[transition-state theory on HSE06-D3(BJ)//r2SCAN+rVV10] amorphous SiO2 with 4.1 OH per nm², bis(ethylcyclopentadienyl)ruthenium adsorbed on a full inhibitor layer of (dimethylamino)dimethyl(3,3,3-trifluoropropyl)silane (bound by SiMe2(C2H4CF3)(NMe2) + H* → SiC5H10F3* + C2H7N; 2.1 per nm²), 1.45 nm² cell (remark: not checked against measurements; one patch of a glass that a learned potential made; the slab has a lower form; with estimated vibrations): activation energy for molecular desorption from the Arrhenius equation at 250 °C = 0.62 eV, log10 of the molecular desorption rate constant in s⁻¹ at 150 °C = 10.9, log10 of the molecular desorption rate constant in s⁻¹ at 250 °C = 12.3